First-principles data

Calculations on the reaction O-H* + NiCp2 → O-Ni(C5H5)* + CpH (NiCp2 = bis(cyclopentadienyl)nickel) at a full inhibitor layer of (dimethylamino)trimethylsilane (bound by SiMe3(NMe2) + H* → SiC3H9* + C2H7N; 2.8 per nm²), less one molecule per cell, on a-SiO2 slab with 4.1 surface OH per nm² (1.45 nm² supercell, gas pressure 10 Pa) with transition-state theory on ωB97M-V//r²SCAN+rVV10 (remark: not checked against measurements; one patch of a glass that a learned potential made; the slab has a lower form; with estimated vibrations) yield an Arrhenius Ea of the reaction from the adsorbed state at 250 °C of 1.23 eV, a log10 of the first-order rate constant for reaction of the adsorbed species, in s⁻¹, at 250 °C of -0.1, a log10(k_rev/s⁻¹) at 250 °C of 7.1, an Arrhenius activation energy of the gaseous product's desorption step, 250 °C of 0.42 eV, a log10 of the desorption rate constant of the gaseous product in s⁻¹ at 250 °C of 12.6 and a base-10 logarithm of the reactive sticking coefficient, 250 °C of -10.0.
With transition-state theory on r²SCAN+rVV10, we obtain for the reaction C8H10N* + H2O → PhNMe2 + OH* at a full inhibitor layer of N,N-dimethylaniline (bound by PhNMe2 → C8H10N* + ½ H2; 1.9 per nm²) on bare Ru(0001) (1.57 nm² cell, gas at 10 Pa) (remark: this method missed its lab check on layers' densities and losses; a higher saddle may lie on the way) an Arrhenius Ea of the reaction from the adsorbed state at 250 °C of 0.89 eV, a log10 of the prefactor of the reaction from the adsorbed state in s⁻¹ at 250 °C of 10.4, a log10 of the first-order rate constant for reaction of the adsorbed species, in s⁻¹, at 250 °C of 1.8, a log10(k_rev/s⁻¹) at 250 °C of 2.6 and a base-10 logarithm of the reactive sticking coefficient, 250 °C of -11.3.
Calculations on the reaction MoCl5 → MoCl4* + Cl* at a full inhibitor layer of acetylacetone (enol) (bound by Hacac + OH* → C5H7O2* + H2O; 3.3 per nm²), less one molecule per cell, on a-HfO2 slab with 6.7 surface OH per nm² (1.19 nm² supercell, gas pressure 10 Pa) with transition-state theory on r²SCAN+rVV10 (remark: not checked against measurements; from a constrained structure, not a true saddle; one patch of a glass that a learned potential made; the inhibitors move aside, over an unknown barrier; the top may be a constrained point on the way into the layer; with estimated vibrations) yield an Arrhenius Ea of the reaction from the adsorbed state at 400 °C of 0.30 eV, a log10 of the first-order rate constant for reaction of the adsorbed species, in s⁻¹, at 400 °C of 9.8 and a log10 of the site-normalised forward rate (s⁻¹) at 400 °C, reverse step neglected of 2.4.
Calculations on the reaction O-H* + MoO2Cl2 → O-MoO2Cl* + HCl at a full inhibitor layer of bis(dimethylamino)dimethylsilane (bound by SiMe2(NMe2)2 + H* → SiC4H12N* + C2H7N; 2.0 per nm²) on OH-terminated a-MoO3 (4.1 OH/nm²) as a model for molybdenum native oxide (1.46 nm² supercell, gas pressure 10 Pa) with transition-state theory on r²SCAN+rVV10 (remark: not checked against measurements; from a constrained structure, not a true saddle; one patch of a glass that a learned potential made; with estimated vibrations) yield an Arrhenius Ea of the reaction from the adsorbed state at 400 °C of 0.69 eV, a log10 of the prefactor of the reaction from the adsorbed state in s⁻¹ at 400 °C of 13.2, a log10 of the first-order rate constant for reaction of the adsorbed species, in s⁻¹, at 400 °C of 8.1, a log10(k_rev/s⁻¹) at 400 °C of 10.9 and a base-10 logarithm of the reactive sticking coefficient, 400 °C of -4.5.
With transition-state theory on HSE06-D3(BJ)//r²SCAN+rVV10, we obtain for the reaction N-H* + MoCp2H2 → N-MoH(C5H5)2* + H2 (MoCp2H2 = bis(cyclopentadienyl)dihydridomolybdenum) at a full inhibitor layer of acetic acid (bound by AcOH + NH2* → C2H3O2* + NH3; 4.3 per nm²) on amorphous Si3N4 with surface densities of 4.3 NH2 and 4.3 NH per nm² (1.16 nm² supercell, gas pressure 10 Pa) (remark: not checked against measurements; a spectator ligand has slipped on or left its metal; an unconfirmed saddle; its edge-sharing tetrahedra may be unusually reactive; one patch of a glass that a learned potential made; the slab has a lower form; with estimated vibrations) an Arrhenius Ea of the reaction from the adsorbed state at 250 °C of 3.29 eV, a log10 of the first-order rate constant for reaction of the adsorbed species, in s⁻¹, at 250 °C of -20.1, a log10(k_rev/s⁻¹) at 250 °C of 0.4 and a base-10 logarithm of the reactive sticking coefficient, 250 °C of -29.5.
Calculations on the reaction MoCl5 → MoCl4* + Cl* at a full inhibitor layer of 1,2-ethanedithiol (bound by ethanedithiol → C2H5S2* + ½ H2; 3.4 per nm²) on bare (100) face of TiN (1.78 nm² supercell, gas pressure 10 Pa) with transition-state theory on r²SCAN+rVV10 (remark: not checked against measurements; from a constrained structure, not a true saddle; its electronic state is in doubt; other bonds change too; the adsorbed precursor is ionized, so this holds only at about one per cell; the inhibitors move aside, over an unknown barrier; the rate leaves out the wait in a deeper state, so may be far too fast; the reference layer relaxed to a lower form; the top may be a constrained point on the way into the layer; with estimated vibrations) yield an Arrhenius Ea of the reaction from the adsorbed state at 400 °C of 0.36 eV, a log10 of the prefactor of the reaction from the adsorbed state in s⁻¹ at 400 °C of 11.2 and a log10 of the first-order rate constant for reaction of the adsorbed species, in s⁻¹, at 400 °C of 8.5.
Calculations on the reaction [C4H7O2]* + Hf(NMe2)4 → NMe2* + [C4H7O2]Hf(NMe2)3* (Hf(NMe2)4 = tetrakis(dimethylamido)hafnium) at a full inhibitor layer of butanoic acid (bound by nPrCOOH → C4H7O2* + ½ H2; 6.1 per nm²) on clean (111) facet of Cu (1.48 nm² supercell, gas pressure 10 Pa) with transition-state theory on rev-vdW-DF2//r²SCAN+rVV10 (remark: not checked against measurements; a surface atom is drawn up, over an unknown barrier; from a constrained structure, not a true saddle; with estimated vibrations) yield an Arrhenius Ea of the reaction from the adsorbed state at 250 °C of 3.79 eV, a log10 of the first-order rate constant for reaction of the adsorbed species, in s⁻¹, at 250 °C of -26.6 and a base-10 logarithm of the reactive sticking coefficient, 250 °C of -41.9.
With transition-state theory on rev-vdW-DF2//r²SCAN+rVV10, we obtain for the reaction O-H* + Ru(tmm)(CO)3 → O-Ru(CO)3(tmm·H)* (Ru(tmm)(CO)3 = tricarbonyl(trimethylenemethane)ruthenium) at a full inhibitor layer of 3-hexyne (bound by hexyne + H* → C6H11*; 2.7 per nm²), less one molecule per cell, on amorphous WO3 with 4.1 OH/nm² (model of the native oxide on W) (1.46 nm² supercell, gas pressure 10 Pa) (remark: not checked against measurements; one patch of a glass that a learned potential made; with estimated vibrations) an Arrhenius Ea of the reaction from the adsorbed state at 250 °C of 1.25 eV, a log10 of the first-order rate constant for reaction of the adsorbed species, in s⁻¹, at 250 °C of 0.9, a log10(k_rev/s⁻¹) at 250 °C of 8.1 and a log10 of the site-normalised forward rate (s⁻¹) at 250 °C, reverse step neglected of -7.9.
With transition-state theory on r²SCAN+rVV10, we obtain for the reaction HfCp(NMe2)3 → C11H22HfN3* + H* (by C-H scission; HfCp(NMe2)3 = (cyclopentadienyl)tris(dimethylamido)hafnium) at a full inhibitor layer of aniline (bound by aniline → C6H6N* + ½ H2; 2.7 per nm²) on clean (110) facet of W (1.48 nm² supercell, gas pressure 10 Pa) (remark: not checked against measurements; with estimated vibrations) an Arrhenius Ea of the reaction from the adsorbed state at 250 °C of 1.04 eV, a log10 of the prefactor of the reaction from the adsorbed state in s⁻¹ at 250 °C of 8.2, a log10 of the first-order rate constant for reaction of the adsorbed species, in s⁻¹, at 250 °C of -1.8 and a base-10 logarithm of the reactive sticking coefficient, 250 °C of -12.7.
With transition-state theory on r²SCAN+rVV10, we obtain for the reaction Hf(NMe2)4 → C8H23HfN4* + H* (by C-H scission; Hf(NMe2)4 = tetrakis(dimethylamido)hafnium) at a full inhibitor layer of (dimethylamino)trimethylsilane (bound by SiMe3(NMe2) → SiC5H14N* + ½ H2; 2.0 per nm²), less one molecule per cell, on clean (111) facet of Rh (0.99 nm² supercell, gas pressure 10 Pa) (remark: not checked against measurements; r2SCAN+rVV10's magnetism here may be an artefact; with estimated vibrations) an Arrhenius Ea of the reaction from the adsorbed state at 250 °C of 0.27 eV, a log10 of the prefactor of the reaction from the adsorbed state in s⁻¹ at 250 °C of 8.5, a log10 of the first-order rate constant for reaction of the adsorbed species, in s⁻¹, at 250 °C of 5.8, a log10(k_rev/s⁻¹) at 250 °C of 5.9 and a base-10 logarithm of the reactive sticking coefficient, 250 °C of -2.2.
With transition-state theory on HSE06-D3(BJ)//r²SCAN+rVV10, we obtain for the reaction F* + HfCl4 → Cl* + HfFCl3 at a full inhibitor layer of aniline (bound by aniline → aniline*; 0.9 per nm²) on a-Al2O3 (F coverage: 7.2 nm⁻²) (1.11 nm² supercell, gas pressure 10 Pa) (remark: not checked against measurements; one patch of a glass that a learned potential made; the slab has a lower form; with estimated vibrations) an Arrhenius Ea of the reaction from the adsorbed state at 250 °C of 0.28 eV, a log10 of the first-order rate constant for reaction of the adsorbed species, in s⁻¹, at 250 °C of 10.4 and a base-10 logarithm of the reactive sticking coefficient, 250 °C of 0.0.
With transition-state theory on rev-vdW-DF2//r²SCAN+rVV10, we obtain for the reaction C5H7O2* + H2O → Hacac + OH* at a full inhibitor layer of acetylacetone (enol) (bound by Hacac → C5H7O2* + H*; 2.6 per nm²) on bare TiSi2(001) in the C54 phase (1.57 nm² supercell, gas pressure 10 Pa) (remark: r2SCAN+rVV10 missed its lab check on layers' densities and losses; includes a rearrangement of the surface; the slab has a lower form) an Arrhenius Ea of the reaction from the adsorbed state at 250 °C of 0.57 eV and a log10 of the first-order rate constant for reaction of the adsorbed species, in s⁻¹, at 250 °C of 8.5.